[harmonic transition-state theory on r2SCAN+rVV10//rev-vdW-DF2] CH2CC(a) → CH2C(a) + C(a) on the ruthenium (0001) surface (remark: the same calculation in rev-vdW-DF2 missed its lab check on barriers): log10 of the forward rate constant in s⁻¹ (200 °C) = 2.3, log10 of the forward rate constant in s⁻¹ (300 °C) = 4.1, log10 of the forward rate constant in s⁻¹ (400 °C) = 5.4, log10 of the backward rate constant in s⁻¹ (300 °C, per site at unit coverages) = -1.6
[harmonic transition-state theory on optB88-vdW//rev-vdW-DF2] elementary step SiH2I2* + * → SiHI2* + H* on tetragonal MoSi2(112) with Si termination (remark: the same calculation in rev-vdW-DF2 missed its lab check on barriers): log10 of the forward rate constant in s⁻¹ (200 °C) = 10.3, log10 of the forward rate constant in s⁻¹ (300 °C) = 10.7, log10 of the forward rate constant in s⁻¹ (400 °C) = 11.0, log10 of the backward rate constant in s⁻¹ (300 °C, per site at unit coverages) = 0.1, log10 of the reaction probability per collision from the gas (300 °C) = -0.5
[harmonic transition-state theory on rev-vdW-DF2] reaction H2* + I* → HI* + H* on Al-terminated Al3Ta(110) (remark: this method missed its lab check on barriers): log10 of the forward rate constant in s⁻¹ (200 °C, per site at unit coverages) = -5.9, log10 of the forward rate constant in s⁻¹ (300 °C, per site at unit coverages) = -3.1, log10 of the forward rate constant in s⁻¹ (400 °C, per site at unit coverages) = -1.1, log10 of the backward rate constant in s⁻¹ (300 °C, per site at unit coverages) = 12.7
[harmonic transition-state theory on r2SCAN+rVV10//rev-vdW-DF2] the reaction SiH2I2* → SiH2I* + I* on Si-terminated NiSi2(111) (remark: the same calculation in rev-vdW-DF2 missed its lab check on barriers): log10 of the forward rate constant in s⁻¹ (200 °C) = 9.5, log10 of the forward rate constant in s⁻¹ (300 °C) = 10.0, log10 of the forward rate constant in s⁻¹ (400 °C) = 10.4, log10 of the backward rate constant in s⁻¹ (300 °C, per site at unit coverages) = -0.9, log10 of the reaction probability per collision from the gas (300 °C) = -2.4
[harmonic transition-state theory on r2SCAN+rVV10//rev-vdW-DF2] the reaction Mo((CH3)3CN)2(N(CH3)2)2* → Mo(CH3C(CH2)(CH3)N)((CH3)3CN)(N(CH3)2)2* + H* on Mo(321) (remark: the same calculation in rev-vdW-DF2 missed its lab check on barriers): log10 of the forward rate constant in s⁻¹ (200 °C) = 8.0, log10 of the forward rate constant in s⁻¹ (300 °C) = 8.9, log10 of the forward rate constant in s⁻¹ (400 °C) = 9.5, log10 of the backward rate constant in s⁻¹ (300 °C, per site at unit coverages) = -3.0, log10 of the reaction probability per collision from the gas (300 °C) = 0.0
[harmonic transition-state theory on optB88-vdW//rev-vdW-DF2] the reaction IrCl3* + H* → IrCl2* + HCl* on Si-terminated IrSi(011) (axes b < a < c) (remark: the same calculation in rev-vdW-DF2 missed its lab check on barriers; a bond is so stretched that an adsorbate may be little more than its pieces; a lower path, on which other bonds change too, may exist): log10 of the forward rate constant in s⁻¹ (200 °C, per site at unit coverages) = 3.0, log10 of the forward rate constant in s⁻¹ (300 °C, per site at unit coverages) = 4.9, log10 of the forward rate constant in s⁻¹ (400 °C, per site at unit coverages) = 6.2
[harmonic transition-state theory on RPBE//rev-vdW-DF2] CH3C(CH)O* → CH3CO* + CH* on W(110): log10 of the forward rate constant in s⁻¹ (200 °C) = 7.7, log10 of the forward rate constant in s⁻¹ (300 °C) = 8.6, log10 of the forward rate constant in s⁻¹ (400 °C) = 9.3, log10 of the backward rate constant in s⁻¹ (300 °C, per site at unit coverages) = 0.4
[harmonic transition-state theory on optB88-vdW//rev-vdW-DF2] Al(N(CH3)2)F* → Al(N(CH3)2)* + F* on the Al/Ni-terminated NiAl(110) surface (remark: the same calculation in rev-vdW-DF2 missed its lab check on barriers): log10 of the forward rate constant in s⁻¹ (200 °C) = 2.4, log10 of the forward rate constant in s⁻¹ (300 °C) = 4.6, log10 of the forward rate constant in s⁻¹ (400 °C) = 6.0, log10 of the backward rate constant in s⁻¹ (300 °C, per site at unit coverages) = 13.1
[harmonic transition-state theory on r2SCAN+rVV10//rev-vdW-DF2] ligand dissociation step on Ir(211) (SiH3OC(CF3)(CHC(CF3)(O))* → hfac* + SiH3*), hfac: hexafluoroacetylacetonate (remark: the same calculation in rev-vdW-DF2 missed its lab check on barriers; it probably has a faster way to split; only an estimate, as no saddle converged; a reactant or product has no intact minimum; further bonds break past the saddle): log10 of the forward rate constant in s⁻¹ (200 °C) = 10.4, log10 of the forward rate constant in s⁻¹ (300 °C) = 10.8, log10 of the forward rate constant in s⁻¹ (400 °C) = 11.1, log10 of the reaction probability per collision from the gas (300 °C) = 0.0
[harmonic transition-state theory on optB88-vdW//rev-vdW-DF2] SiH3Cl* dissociation to SiH3* + Cl* on the Ti5Si3(0001) surface exposing both Si and Ti (remark: the same calculation in rev-vdW-DF2 missed its lab check on barriers; the program warned about an electronic state; an earlier saddle may be higher; it probably has a faster way to split; no saddle, and the path may rise further): log10 of the forward rate constant in s⁻¹ (200 °C) = 12.7, log10 of the forward rate constant in s⁻¹ (300 °C) = 12.8, log10 of the forward rate constant in s⁻¹ (400 °C) = 12.8, log10 of the backward rate constant in s⁻¹ (300 °C, per site at unit coverages) = -0.1, log10 of the reaction probability per collision from the gas (300 °C) = 0.0
[harmonic transition-state theory on r2SCAN+rVV10//rev-vdW-DF2] reaction RhO(EtCp)* → Rh(EtCp)* + O* on Rh(211) (remark: the same calculation in rev-vdW-DF2 missed its lab check on barriers; a bond is so stretched that an adsorbate may be little more than its pieces; the barrier may be far too high, as the path may not begin at the reactant's lowest pose; the slab's lower magnetic state isn't used): log10 of the forward rate constant in s⁻¹ (200 °C) = 6.6, log10 of the forward rate constant in s⁻¹ (300 °C) = 7.7, log10 of the forward rate constant in s⁻¹ (400 °C) = 8.5
[harmonic transition-state theory on optB88-vdW//rev-vdW-DF2] the reaction SiHI2* → SiHI* + I* on Si-terminated ZrSi2(021) (axes c < a < b) (remark: the same calculation in rev-vdW-DF2 missed its lab check on barriers): log10 of the forward rate constant in s⁻¹ (200 °C) = 11.7, log10 of the forward rate constant in s⁻¹ (300 °C) = 11.9, log10 of the forward rate constant in s⁻¹ (400 °C) = 12.0, log10 of the backward rate constant in s⁻¹ (300 °C, per site at unit coverages) = 4.5